With CCSD(T)//ωB97X-D3(BJ), we obtain for the gas-phase dissociation BCl2(NEt2) → BCl2 + NEt2 (remark: not checked against measurements) a bond dissociation energy at 0 K of 5.41 eV.
Calculations on PdF(acac)(g) → PdF(g) + acac(g) (acac: acetylacetonato) with ωB97M-V//ωB97X-D3(BJ) (remark: not checked against measurements) yield a bond dissociation energy at 0 K of 2.56 eV.
Calculations on the TiF3(AsH3) + F channel of gas-phase TiF4(AsH3) dissociation with CCSD(T)//ωB97X-D3(BJ) (remark: not checked against measurements; some of this molecule's thresholds have a large triples correction) yield a bond dissociation energy at 0 K of 5.60 eV.
Calculations on the gas-phase dissociation AsMe2(NHtBu) → AsMe(NHtBu) + CH3 with B2GP-PLYP-D3(BJ)//ωB97X-D3(BJ) (remark: not checked against measurements) yield a bond dissociation energy at 0 K of 2.53 eV.
Calculations on the gas-phase dissociation AsH2(hmds) → AsH2 + hmds (hmds: bis(trimethylsilyl)amido) with r2SCAN-D4//ωB97X-D3(BJ) (remark: not checked against measurements) yield a bond dissociation energy at 0 K of 2.64 eV.
Calculations on the gas-phase dissociation LaH(iPr)2 → La(iPr)2 + H with CCSD(T)//ωB97X-D3(BJ) (remark: not checked against measurements) yield a bond dissociation energy at 0 K of 2.93 eV.
Calculations on the gas-phase dissociation Mo(NtBu)(NH2) → Mo(NtBu) + NH2 with CCSD(T)//ωB97X-D3(BJ) (remark: not checked against measurements; a ground state's spin is unsure; spin-contaminated) yield a bond dissociation energy at 0 K of 3.93 eV.
Calculations on Cr(C2H4)(CO)4(g) dissociating to Cr(CO)4(g) and C2H4(g) with r2SCAN-D4//ωB97X-D3(BJ) (remark: not checked against measurements) yield a bond dissociation energy at 0 K of 1.51 eV.
With B2GP-PLYP-D3(BJ)//ωB97X-D3(BJ), we obtain for the gas-phase dissociation Rh(iPr-amd)(C2H4) → Rh(C2H4) + iPr-amd (iPr-amd: N,N'-diisopropylacetamidinato) (remark: not checked against measurements) a bond dissociation energy at 0 K of 3.45 eV.
With ωB97M-V//ωB97X-D3(BJ), we obtain for the gas-phase dissociation PtMe2(PMe3) → PtMe(PMe3) + CH3 (remark: not checked against measurements) a bond dissociation energy at 0 K of 2.32 eV.
With B2GP-PLYP-D3(BJ)//ωB97X-D3(BJ), we obtain for the gas-phase dissociation CoCp(py) → Co(py) + Cp (py: pyridine) (remark: not checked against measurements) a bond dissociation energy at 0 K of 4.03 eV.
With r2SCAN-D4//ωB97X-D3(BJ), we obtain for the gas-phase dissociation WO2(NEt2)2 → WO(NEt2)2 + O (remark: not checked against measurements) a bond dissociation energy at 0 K of 7.47 eV.